Task: estimate the HSE06+BSE result for tetragonal SbOCl (P4/nmm).
Answer: power reflection coefficient at 589 nm 20.92 % and refractive index at 589 nm 2.686

Task: estimate the r²SCAN result for tetragonal Pd5PbAs (P4/mmm).
Answer: power reflection coefficient at 589 nm 63.18 %, refractive index at 589 nm 2.716, extinction coefficient κ (λ = 589 nm) 3.962, refractive index at 193 nm 1.559 and extinction coefficient κ (λ = 193 nm) 1.719

Q: What does r²SCAN give for tetragonal Mn4Pt5Ni (P4/mmm) (1.5 GPa)?
A: The power reflection coefficient at 589 nm is 58.82 %, the refractive index at 589 nm is 2.408, the extinction coefficient κ (λ = 589 nm) is 3.432, the refractive index at 193 nm is 1.367 and the extinction coefficient κ (λ = 193 nm) is 1.980.

Q: What does PBEsol give for tetragonal In2Ga2PSb3 (P4mm) (remark: doubtful: the cells may differ in a second way, such as a distortion that only some of them made, so their differences needn't come from the stated change)?
A: The power reflection coefficient at 589 nm is 69.20 %, the refractive index at 589 nm is 2.908, the extinction coefficient κ (λ = 589 nm) is 4.742, the refractive index at 193 nm is 0.631 and the extinction coefficient κ (λ = 193 nm) is 2.248.

Task: estimate the r²SCAN result for tetragonal Al2B3N3P2 (I-4m2).
Answer: power reflection coefficient at 589 nm 17.64 %, refractive index at 589 nm 1.476, extinction coefficient κ (λ = 589 nm) 1.019, refractive index at 193 nm 2.813 and extinction coefficient κ (λ = 193 nm) 1.674

Q: What does OFR2 give for monoclinic SbTeSe3 (P2_1/m) (4.5 GPa)?
A: The power reflection coefficient at 589 nm is 57.91 %, the refractive index at 589 nm is 4.579, the extinction coefficient κ (λ = 589 nm) is 3.520, the refractive index at 193 nm is 1.058 and the extinction coefficient κ (λ = 193 nm) is 1.567.

Task: estimate the SCAN result for hexagonal Ru2Si (P-62m).
Answer: power reflection coefficient at 589 nm 64.75 %, refractive index at 589 nm 2.653, extinction coefficient κ (λ = 589 nm) 4.094, refractive index at 193 nm 1.845 and extinction coefficient κ (λ = 193 nm) 1.946

Q: What does rev-vdW-DF2 give for monoclinic SrO4 (P2/m) (with the lattice vectors of CaO4)?
A: The power reflection coefficient at 589 nm is 3.347 %, the refractive index at 589 nm is 0.703, the extinction coefficient κ (λ = 589 nm) is 0.094, the refractive index at 193 nm is 1.845 and the extinction coefficient κ (λ = 193 nm) is 0.399.

Q: What does optPBE-vdW give for tetragonal ZrPt6Cu (P4/mmm)?
A: The power reflection coefficient at 589 nm is 63.17 %, the refractive index at 589 nm is 4.635, the extinction coefficient κ (λ = 589 nm) is 4.311, the refractive index at 193 nm is 1.349 and the extinction coefficient κ (λ = 193 nm) is 1.878.

Task: estimate the r²SCAN result for Au3InSb2 (Cmcm) (+1% uniaxial strain along [100]).
Answer: power reflection coefficient at 589 nm 78.50 %, refractive index at 589 nm 1.780, extinction coefficient κ (λ = 589 nm) 5.039, refractive index at 193 nm 1.011 and extinction coefficient κ (λ = 193 nm) 1.824

Q: What does MGGAC give for tetragonal La2Ir3RhGe4 (P-4m2) (20 GPa)?
A: The power reflection coefficient at 589 nm is 50.53 %, the extinction coefficient κ (λ = 589 nm) is 2.869, the refractive index at 193 nm is 1.920 and the extinction coefficient κ (λ = 193 nm) is 1.764.

Q: What does PBEsol give for CeSF (P4/nmm)?
A: The power reflection coefficient at 589 nm is 22.46 %, the refractive index at 589 nm is 2.771, the extinction coefficient κ (λ = 589 nm) is 0.273, the refractive index at 193 nm is 2.924 and the extinction coefficient κ (λ = 193 nm) is 1.654.
Experimentally, it has a refractive index of 2.03 (tetragonal, PbFCl type, least principal value, immersion).

Q: What does PBEsol give for trigonal RuNi3Co2 (P3m1)?
A: The power reflection coefficient at 589 nm is 72.56 %, the refractive index at 589 nm is 2.514, the extinction coefficient κ (λ = 589 nm) is 4.929, the refractive index at 193 nm is 1.061 and the extinction coefficient κ (λ = 193 nm) is 2.103.

Q: What does TM give for tetragonal BaSrCo4P8 (P4/mmm) (+2% (001) biaxial strain)?
A: The power reflection coefficient at 589 nm is 44.95 %, the refractive index at 589 nm is 3.010, the extinction coefficient κ (λ = 589 nm) is 2.407, the refractive index at 193 nm is 2.093 and the extinction coefficient κ (λ = 193 nm) is 1.925.

Q: What does mBEEF give for AuAg2Te2 (C2/m)?
A: The power reflection coefficient at 589 nm is 55.40 %, the refractive index at 589 nm is 2.827, the extinction coefficient κ (λ = 589 nm) is 3.272, the refractive index at 193 nm is 1.237 and the extinction coefficient κ (λ = 193 nm) is 1.788.

Q: What does SOGGA give for tetragonal O (P4_2/mnm) (6 GPa)?
A: The power reflection coefficient at 589 nm is 4.325 %, the refractive index at 589 nm is 1.525, the extinction coefficient κ (λ = 589 nm) is 0.002, the refractive index at 193 nm is 1.919 and the extinction coefficient κ (λ = 193 nm) is 0.593.
As measured, O2 (solid) at ambient pressure has a refractive index of 1.25 (4 K).

Q: What does GAM give for MnIr3O8 (R-3m) (remark: doubtful)?
A: The power reflection coefficient at 589 nm is 15.57 %, the refractive index at 589 nm is 1.925, the extinction coefficient κ (λ = 589 nm) is 0.751, the refractive index at 193 nm is 1.951 and the extinction coefficient κ (λ = 193 nm) is 1.784.

Q: What does r²SCAN give for orthorhombic Ge3Si3C4 (Imm2) (shear strain of +1.5% between the [010] and [100] directions)?
A: The power reflection coefficient at 589 nm is 18.73 %, the refractive index at 589 nm is 2.463, the extinction coefficient κ (λ = 589 nm) is 0.362, the refractive index at 193 nm is 2.900 and the extinction coefficient κ (λ = 193 nm) is 2.648.

Q: What does PBEsol give for β-PbO2 (+1% (001) biaxial strain)?
A: The power reflection coefficient at 589 nm is 21.41 %, the refractive index at 589 nm is 2.513, the extinction coefficient κ (λ = 589 nm) is 0.670, the refractive index at 193 nm is 2.080 and the extinction coefficient κ (λ = 193 nm) is 0.806.
In experiments on unstrained PbO2 (P42/mnm), the refractive index is 2.3 (at 589 nm).

Task: estimate the SCAN result for ferberite (FeWO4) (P2/c) (+2.25% biaxial strain in the (001) plane).
Answer: power reflection coefficient at 589 nm 14.83 %, refractive index at 589 nm 2.237, extinction coefficient κ (λ = 589 nm) 0.166, refractive index at 193 nm 1.799 and extinction coefficient κ (λ = 193 nm) 1.129
In the lab, unstrained FeWO4 (ferberite, P2/c) shows a refractive index of 2.4 (at 671 nm).

Task: estimate the LDA result for CrB-type NbB.
Answer: power reflection coefficient at 589 nm 52.56 %, refractive index at 589 nm 3.205, extinction coefficient κ (λ = 589 nm) 3.057, refractive index at 193 nm 1.919 and extinction coefficient κ (λ = 193 nm) 2.506

Task: estimate the PBEsol result for tetragonal YSe2 (P4_2/mnm).
Answer: power reflection coefficient at 589 nm 7.435 %, refractive index at 589 nm 1.687, extinction coefficient κ (λ = 589 nm) 0.264, refractive index at 193 nm 2.094 and extinction coefficient κ (λ = 193 nm) 1.279

Task: estimate the r²SCAN result for cubic Cu3PO4 (P-43m).
Answer: power reflection coefficient at 589 nm 13.31 %, refractive index at 589 nm 2.098, extinction coefficient κ (λ = 589 nm) 0.288, refractive index at 193 nm 1.876 and extinction coefficient κ (λ = 193 nm) 0.806

Task: estimate the r²SCAN result for trigonal BaCrV2O8 (P-3m1) (with the lattice vectors of BaMoV2O8).
Answer: power reflection coefficient at 589 nm 12.85 %, refractive index at 589 nm 2.110, extinction coefficient κ (λ = 589 nm) 0.112, refractive index at 193 nm 1.724 and extinction coefficient κ (λ = 193 nm) 1.011